First-principles data

With DFT (r2SCAN), we obtain for La2Au4ZnAl3 (P-4m2) a unscreened plasma energy of free electrons of 4.23 eV, a least unscreened plasma energy over polarisations of 2.75 eV, a lowest plasmon of 11.73 eV, a plasmonic quality −ε1/ε2 at 633 nm of 0.35, a sunlight absorbed by an opaque piece of 37 % and a daylight through a 10 nm film of 31 %.